Calculated properties

SrNb$_2$O$_6$ (strontium metaniobate) [P$\bar{3}$1m] by r2SCAN shifted to the HSE06 gap -> index of refraction at 589 nm for light polarized perpendicular to the c-axis 2.13, refractive index n$_c$ at 589 nm 1.98
VPd$_5$Ag$_2$ [I4/mmm] by r2SCAN -> ΔE$_f$ -0.18 eV atom⁻¹
C4H4O2 [P-1] by r2SCAN+rVV10 -> ∂E$_g$/∂p -110 meV/GPa, calculated slope of E$_g$ versus the natural logarithm of volume 1.30 eV, calculated change in the smallest direct energy gap per unit volumetric strain 0.76 eV, bulk modulus under hydrostatic loading 11.8 GPa
RbSbSeO6 [P312] by r2SCAN -> Se 4p orbital occupancy per atom 1.5, centroid of the occupied Se 4p PDOS (E$_{VBM}$ = 0) -5.68 eV, O 2p orbital occupancy per atom 4.9, centroid of the occupied O 2p PDOS (E$_{VBM}$ = 0) -1.99 eV